| Formula | Space group | System | Functional | Result | expt. |
|---|---|---|---|---|---|
| B19′ NiTi | - | under +1.2% shear between [100] and [010] | PBEsol+DMFT | calculated energy band gap 0.00 eV | unstrained NiTi (martensite, P21/m): band gap = 0 eV (metallic, no gap) |
| Ni3CuAl2 | P3m1 | - | PBEsol | compression modulus 152 GPa | - |
| molybdenum monophosphide | P-6m2, hexagonal | (11-20)-plane biaxial strain: -1% | r2SCAN+rVV10 | mean density of states in a window of roughly ±0.2 eV centred on EF 0.372 states/eV per atom; average vF 6.411 10⁵ m/s; free-carrier plasma energy averaged over all directions 5.565 eV; ρ0λ averaged over transport directions 11.28 10⁻¹⁶ Ω m²; energy difference ΔE with respect to the unstrained lattice 4.394 meV atom⁻¹; average in-plane stress (tensile positive) -4.990 GPa | - |
| CdZn3Se2STe | Cm, monoclinic | - | r2SCAN | V/N 24.8 Å³/atom | - |